First-principles data

r2SCAN+rVV10 gives ordered Al₀.₅Ga₀.₅P₀.₂₅As₀.₅Sb₀.₂₅ [P1, triclinic] a ΔE_f of -0.4 eV/atom.